{"formula": "individual Ga atom on the (0001) surface of Ru", "xc": "r²SCAN+rVV10", "closest Ru separation at the energetically most favourable adsorption site [Å]": 2.48, "perpendicular height over the clean surface's highest atom, in the most favorable site [Å]": 1.88, "Bader charge at the lowest-energy site [e]": 0.27, "magnitude of the adatom's Hirshfeld magnetic moment (spin only) at the lowest-energy site [μB]": 0.00}